Simulation summary

Compound, Space group, System, Theory, Remark, Result
InNb3, Pm-3n, "Re atom occupying an In lattice site, 1 in every 8 substituted", hybrid DFT (HSE06), -, average DOS within approximately ±0.4 eV of the Fermi level 0.907 states/eV per atom
ZnBeS2, Cm, "(11-20) slab, film thickness 7.2 Å", CHGNet 0.3.0+D3(BJ) (machine-learned potential), -, E_surf 0.57 J/m²
AgCu3, P4/mmm, "(110) surface, 9.5 Å film", hybrid DFT (HSE06), doubtful: it includes the strain energy of another functional's geometry, E_surf 1.11 J/m²
MoW4Ta3, P4/mmm, "(1 1 0) slab, film thickness 11.3 Å", hybrid DFT (HSE06), -, WF 4.86 eV
Ti5C4O, R-3m, "N atom occupying a C lattice site (site 1 of 2), 1 in every 16 substituted", DFT-PBEsol, -, average DOS within approximately ±0.4 eV of the Fermi level 0.380 states/eV per atom
La4MnOS6, P63mc, "F substituting for O, 1 in 4", DFT-PBEsol, not the ground state, calculated maximum gap around the Fermi energy 0.678 eV; calculated ε(lowest unoccupied) − ε(highest occupied) 0.041 eV
FeLa2MgSe5S, P1, -, hybrid DFT (HSE06), -, magnetization M 0.08 μB per atom
Y3AlSe2, -, "(001) film, about 13 Å thick (on the ordered crystal's own axes)", DFT (r2SCAN), -, average DOS within approximately ±0.2 eV of the Fermi level 0.190 states/eV per atom
InRu4Hf5, P4/mmm, "(1 1 0) slab, film thickness 9.0 Å", r²SCAN+SOC, -, WF 4.36 eV
Al2Rh6B, Fm-3m, "(1 1 1) slab, film thickness 13.5 Å", DFT (r2SCAN), -, WF 4.87 eV
BiAlCa2O6, P21/c, -, DFT (LDA), doubtful, harmonic average of the effective mass of holes over crystal directions 3.231 m0
RhYGe, Pnma, "neutral H in an interstitial position, cell size N_atoms = 24", hybrid DFT (HSE06), -, average DOS within approximately ±0.4 eV of the Fermi level 0.353 states/eV per atom
AlGa2Zr6, P-62m, -, PET-OMAD-S (machine-learned potential), -, frequency of the lowest Γ-point optical mode (negative values denote imaginary frequencies) 71.76 cm^-1
CdHg2Se2Te, Cmc21, "(100) surface, 13.2 Å film", DFT (LDA), -, calculated smallest direct gap 0.632 eV
Rh3MnSc2, P-3m1, -, DFT (r2SCAN), -, elastic constant C13 106.1 GPa; elastic constant C33 260.1 GPa; elastic constant C44 70.87 GPa; maximum spin magnetic moment on a single atom 4.118 μ_B; Poisson's ratio (Voigt–Reuss–Hill average) 0.301; longitudinal acoustic velocity (polycrystalline average) 5.611 km/s
pyrochlore In2Si2O7, -, "W atom occupying an In lattice site, 1 in every 8 substituted", DD-r²SCANH, "doubtful: the moment doesn't fit the electron count, so bands are partly filled on this k-mesh", calculated maximum gap around the Fermi energy 2.321 eV; calculated ε(lowest unoccupied) − ε(highest occupied) 0.000 eV; M_tot per cell 1.5 μ_B; maximum spin magnetic moment on a single atom 1.257 μ_B